Calculated properties

When orthorhombic YAg₂Au₂In (Imm2, #44) is calculated with PET-OMat-S (machine-learned potential), the volume per atom is 20.6 A^3/atom. When Sc4AlN5 (I4/mmm) is calculated with SevenNet-0 (machine-learned potential), the elastic constant C44 is 118.5 GPa, the VRH Poisson's ratio is 0.257, the longitudinal wave speed cL in a polycrystal is 9.174 km/s, the transverse sound velocity vt of the polycrystalline aggregate is 5.246 km/s and the Debye characteristic temperature from elastic data is 782.2 K. We ran r2SCAN on a (112̄0)-oriented hexagonal CsLiS surface (P6₃/mmc, #194) (8.5 Å film) and found that its average nearest-neighbor distance is 2.633 Å, its separation of the film's two opposite outermost atomic planes is 7.218 Å and its shortest interatomic contact is 2.210 Å. We ran LDA on Si substituting for Sb in Ge2SbGaTe4Se (P3m1) (1 in 4) (remark: doubtful) and found that its ΔE_sub is 0.55 eV. When a (110)-oriented cubic Cs₂MoTlF₆ surface (Fm3̄m, #225) (13.5 Å film) is calculated with LDA, the ionization energy is 2.97 eV. When cubic Mg₃ScAg₄ (Im3̄m, #229) is calculated with PBE (remark: doubtful: the average over energy may be far from the value at the Fermi level itself, and can even change the other way), the electronic DOS in a window of about ±0.4 eV centered on the Fermi energy is 0.599 states/eV per atom. We ran r2SCAN on the neutral point defect Arᵢ in orthorhombic SrGa₂Se₄ (Cccm, #66) (28-atom cell, from the pure elements) and found that its formation energy is 0.64 eV. We ran PBEsol on a neutral Si vacancy (next to 4 Si) in SnSi3 (P3m1) (36-atom cell) and found that its calculated E_gap (HOMO-LUMO) is 0.000 eV. When the (010) surface of TaTiSi2 (Pmc21) (10.0 Å film) is calculated with r2SCAN+SOC, the vacuum work function is 4.22 eV. When a (100)-oriented tetragonal WIrO₄ surface (P4̄2₁m, #113) (4.6 Å film) is calculated with PBEsol, the surface energy is 1.38 J/m². When a sheet of InGaTe2 is calculated with PBE (remark: doubtful: it includes the strain energy of another functional's geometry), the ΔE_mix vs. isostructural 2D GaTe and 2D InTe is 8.241 meV per atom. When monoclinic MoCrSiGe (P2₁, #4) is calculated with PBE, the ΔHf is -0.15 eV atom⁻¹. When the neutral point defect V_Si in Zn₂SiO₄-II (28-atom cell, from the pure elements) is calculated with LDA (remark: doubtful: it includes the strain energy of another functional's geometry), the formation energy is 15.21 eV. When monoclinic Zn₂InGaAl₂O₈ (C2/m, #12) is calculated with PBEsol, the enthalpy of mixing ΔH_mix from the Imma end members ZnInAlO₄ and ZnGaAlO₄ is 5.782 meV per atom. We ran HSEsol on a (100)-oriented orthorhombic TaVO₅ surface (Pmn2₁, #31) (7.5 Å film) and found that its calculated lowest direct bandgap is 3.448 eV. When tetragonal Ba₄F₄BrClI₂ (I4mm, #107) is calculated with SevenNet-l3i5 (machine-learned potential), the bulk elastic modulus is 23 GPa. When Pd8In2Se (P4/mmm) is calculated with rSCAN, the electronic DOS in a window of about ±0.4 eV centered on the Fermi energy is 0.320 states/eV per atom. When monoclinic ordered Ge₀.₅Sn₂.₅N₄ (Pm, #6) is calculated with WC (remark: doubtful: the gap is so narrow that the bands may be inverted), the direction-averaged hole mass mh (harmonic mean) is 2.096 m_e. When the (110) surface of CsTlClI (P4mm) (13.7 Å film) is calculated with PBEsol, the average nearest-neighbor distance is 3.115 Å, the separation of the film's two opposite outermost atomic planes is 10.19 Å and the shortest interatomic contact is 2.840 Å. When a (112̄0)-oriented trigonal InGaAsSb surface (P3m1, #156) (4.4 Å film) is calculated with PBE+D3, the ionization energy is 5.20 eV. When a (010)-oriented monoclinic TiTaSiGe surface (Cm, #8) (5.3 Å film) is calculated with PET-MAD-S 1.6 (machine-learned potential), the surface energy is 1.77 J/m². We ran PBEsol on a (111)-oriented cubic Cs₂SnBr₆ surface (18.7 Å film) and found that its ionization energy is 6.24 eV. When a 2D sheet of Mo₃Te₅Se is calculated with HSE06@PBE, the calculated energy band gap is 1.60 eV. We ran rev-vdW-DF2 on Fe substituting for Hf in HfSnS4 (P-3m1) (1 in 4) and found that its ΔE_sub is 5.02 eV. We ran PW91 on a neutral Ge-on-C antisite in SnSi2CGe2 (P3m1) (24-atom cell, from the pure elements) (remark: doubtful: it includes the strain energy of another functional's geometry) and found that its formation energy is -0.22 eV. When monoclinic W₂MoS₄Se₂ (Cm, #8) is calculated with MACE-MPA-0+D3(BJ) (machine-learned potential), the lowest zone-center optical phonon frequency (negative if imaginary) is 88.65 cm⁻¹. When tetragonal Co₅Pt₄Pd (P4/mmm, #123) is calculated with WC, the electronic DOS in a window of about ±0.4 eV centered on the Fermi energy is 1.184 states/eV per atom, the near-EF spin polarization is -58.61 % and the maximum spin magnetic moment on a single atom is 1.848 μ_B. When the neutral point defect V_O (site 5 of 9) in rhombohedral Ca₃SiO₅ (27-atom cell, from the pure elements) is calculated with r2SCAN, the formation energy is 6.12 eV. When trigonal Ga₃AlP₂As₂ (P3m1, #156) is calculated with PBEsol, the length of lattice vector a is 3.916 Å and the lattice constant c is 12.90 Å. When a thin (100)-oriented layer of CaSi (about 11 Å thick) is calculated with PBEsol, the vacuum work function is 3.54 eV. We ran rev-vdW-DF2 on a (101)-oriented tetragonal NaMgAs surface (P4/nmm, #129) (11.2 Å film) (remark: doubtful: it includes the strain energy of another functional's geometry) and found that its surface energy is 0.87 J/m². We ran PBEsol on monoclinic In₄PSb₂As (Pm, #6) and found that its ΔHf is -0.11 eV atom⁻¹.